DFT results

- Y₄PdGa₁₂(211) slab (space group Im3̄m): DFT-r2SCAN surface energy σ 1.2 J/m²
- Mg₂ZrN₂(101̄3) slab (space group P3̄m1): r2SCAN+rVV10 surface energy σ 1.3 J/m²
- PdPtSe₂(120) slab (space group P4₂/m): DFT-r2SCAN surface energy σ 0.8 J/m²
- Ca₃Y₂GeS₄(203̄) slab (space group Cm): DFT-r2SCAN (remark: may be polar) surface energy σ 0.6 J/m²
- AlSF(102) slab (space group P4₂/mmc): DFT-r2SCAN surface energy σ 0.8 J/m²
- LiPtZn₂(110) slab (space group Fm3̄m): r2SCAN+rVV10 surface energy σ 1.4 J/m²
- NiPtSi(110) slab (space group Pnma), treated as non-magnetic: DFT-r2SCAN surface energy σ 1.8 J/m²
- RbYO₂(0001) slab (space group R3̄m): r2SCAN+rVV10 surface energy σ 0.8 J/m²
- LaNiB(001) slab (space group P4/nmm): DFT-r2SCAN surface energy σ 0.5 J/m²
- BaScSi₃(101̄0) slab (space group P6/mmm): r2SCAN+rVV10 surface energy σ 0.8 J/m²
- NiPtCuIn(011) slab (space group Pmmm), treated as non-magnetic: DFT-r2SCAN surface energy σ 1.6 J/m²
- La₂NiHfO₆(011) slab (space group P2₁/c): r2SCAN+U surface energy σ 1.3 J/m²
- Sc₅Pd₄Pt₅ZnSn₄(112̄1) slab (space group P3m1): DFT-r2SCAN surface energy σ 1.4 J/m²
- Ir₄Sn₅(113) slab (space group P4̄c2): DFT-r2SCAN (remark: perhaps lowered by a distortion) surface energy σ 1.4 J/m²
- ZrNi₄Si₂(210) slab (space group P4₂/mnm), treated as non-magnetic: DFT-r2SCAN surface energy σ 2.4 J/m²
- Rb₃Ga₆Ge₇As₄(111) slab (space group F4̄3m): r2SCAN+rVV10 surface energy σ 0.5 J/m²
- Al₂S₃(100) slab (space group Cc): DFT-r2SCAN (remark: may be polar) surface energy σ 0.7 J/m²
- Y2Zr2O7 (space group Fd-3m), (331) surface: DFT-PBEsol surface energy σ 1.1 J/m²
- CrB₂(112̄0) slab (space group R3̄m): DFT-r2SCAN surface energy σ 2.7 J/m²
- PtHgCd₂(111) slab (space group Fm3̄m): r2SCAN+rVV10 surface energy σ 0.7 J/m²
- Sr₂Sc₂O₅(401̄) slab (space group C2/m): DFT-r2SCAN (remark: perhaps lowered by a distortion) surface energy σ 0.9 J/m²
- Mo5N3 (space group P63/mmc), (10-11) surface: DFT-r2SCAN surface energy σ 2.7 J/m²
- Co₃Al₅O₁₂(112̄0) slab (space group R3), treated as non-magnetic: DFT-r2SCAN (remark: may be polar) surface energy σ 2.4 J/m²
- Cs₂WO₄(013) slab (space group Pnma): r2SCAN+rVV10 surface energy σ 0.3 J/m²